Computed values

| Formula | Case | Theory | Remark | Lower limit on log10 of the uptake rate on the bare Si surface normalized to that on Si2N2O at 500 °C | Lower limit on log10 of the uptake rate on the bare Si surface normalized to that on Si2N2O at 600 °C | Upper bound on log₁₀[r_uptake(bare Si)/r_uptake(Si2N2O)] at T = 500 °C | Upper bound on log₁₀[r_uptake(bare Si)/r_uptake(Si2N2O)] at T = 600 °C |
|---|---|---|---|---|---|---|---|
| bare Si(100), with buckled dimers (p(2×2)) versus amorphous Si2N2O with 1.7 NH2, 3.4 OH and 3.4 NH per nm² | initial uptake of AsH3 with no inhibitor, partial pressure of the precursor: 10 Pa | transition-state theory on r²SCAN+rVV10 (no better than guessing on published processes) | this method missed its lab check on sticking probabilities; first steps on ideal surfaces, not a film's selectivity; one patch of a glass that a learned potential made; the limits are for a further step that takes 1 s or no time; the slab has a lower form; this approach missed its lab check on selectivity | 12.8 | 10.0 | 15.2 | 14.9 |